Crystal & Symmetry & Theory & ⟨V$_{Bader}$⟩(Y) [Å3] & ⟨V$_{Bader}$⟩(Sc) [Å3] & ⟨V$_{Bader}$⟩(In) [Å3] \\
\hline
rhombohedral In$_3$ScY$_4$ & R-3m & r2SCAN & 19.5 & 20.0 & 39.8 \\